Computed values

beta-gallium sesquioxide (C2/m, #12), C_O, on the O site with 3 Ga neighbours at a mean 1.87 Å, net spin 0 μB at charge 0 and 1 μB at charge -1 by HISS (remark: such values missed their lab check) -> vertical electron photoionization energy of the defect in charge state -1 2.86 eV
the reaction CH3OH* → CH2OH* + H* on Ir(111) by harmonic transition-state theory on rev-vdW-DF2 (remark: this method missed its lab check on barriers) -> log10 of the rate constant of the forward reaction in s⁻¹ at 200 °C 6.8, log10 of the rate constant of the forward reaction in s⁻¹ at 300 °C 7.9, log10 of the rate constant of the forward reaction in s⁻¹ at 400 °C 8.7, log10 of the reverse rate coefficient in s⁻¹ per surface site at 300 °C, for unit coverages of the reacting species 5.9, log10 of the reactive sticking probability at 300 °C -2.8